{"formula": "transition state of the gas-phase protolysis NbCp(CO)4 + N2H4 → Nb(NH2NH)(CO)4 + CpH", "case": "on the S = 0 spin surface", "xc": "ωB97X-D3(BJ)", "forming H–C bond length [angstrom]": 1.29, "Mayer bond order between the bond-forming H and C atoms": 0.60}
{"formula": "the transition state of the gas-phase protolysis In(CH3)(NH2)2 + NH3 → In(NH2)3 + CH4", "case": "singlet path", "xc": "ωB97X-D3(BJ)", "forming H–C bond length [angstrom]": 1.43, "Mayer bond order between the bond-forming H and C atoms": 0.48}
{"formula": "transition state of the gas-phase protolysis Si(CH3)2(N(CH3)2)(OH) + H2O → Si(CH3)(N(CH3)2)(OH)2 + CH4", "case": "on the S = 0 spin surface", "xc": "ωB97X-D3(BJ)", "forming H–C bond length [angstrom]": 1.37, "Mayer bond order between the bond-forming H and C atoms": 0.44}
{"formula": "reactant complex of the gas-phase protolysis MoH2(EtCp)2 + CH3OH → MoH2(CH3O)(EtCp) + EtCpH", "case": "singlet; EtCpH: 1-ethylcyclopentadiene", "xc": "ωB97X-D3(BJ)", "H–C separation for the bond created by the reaction [angstrom]": 2.90, "MBO(H–C) for the bond formed during the reaction": 0.00}